Simulation summary

We ran HISS on the Ag$_{Al}$ defect in AlN (aluminum nitride) (net spin 1 μB at charge -1 and 0 μB at charge -2) (remark: such values missed their lab check) and found that its vertical optical emission energy, conduction band to defect, charge -1 before capture is 3.08 eV, its vertical defect-to-conduction-band transition energy, initial charge -2 is 4.56 eV, its E$_{em}$ for hole capture at q = -2 (vertical, if radiative) is 2.05 eV and its vertical photoionisation energy for hole release from charge state -1 is 3.53 eV.
We ran LAK on r²SCAN geometries on an O atom (bonded to 3 Zn; to 1 In and 3 Zn without the defect; 2.00 Å from the defect) at interstitial H (charge -1; as a hydroxyl; nearest metals Zn at 2.4 Å, Zn at 2.5 Å, In at 2.7 Å, In at 3.0 Å and Zn at 3.1 Å) in non-crystalline In–Ga–Zn oxide with [In]:[Ga]:[Zn] = 5:1:3 (remark: such values missed their lab check; a learned potential made the glass; it may ionize in a larger cell; metals trap two of the electrons, and in HSE06 such forms are almost never as stable as charge +1) and found that its ¹⁷O quadrupolar coupling constant C_Q is 3.63 MHz.